First-principles data

compound; space group; system; method; result
InAl2PAs2; I-4m2; -3% uniaxial strain along [110]; r2SCAN meta-GGA; "unit cell dimension a 4.021 Å; c 17.44 Å; theoretical density 4.121 g/cm^3; mean nearest-neighbour (NN) spacing 2.451 Å; min. In–1NN distance 2.599 Å; maximum first-shell In–neighbour separation r_max 2.599 Å"
CaLaNi2Si4; Amm2; at p = 6 GPa; r2SCAN meta-GGA; "unit cell dimension a 3.949 Å; b-axis length 4.067 Å; c 16.46 Å; theoretical density 5.134 g/cm^3; mean nearest-neighbour (NN) spacing 2.475 Å; min. Si–1NN distance 2.244 Å"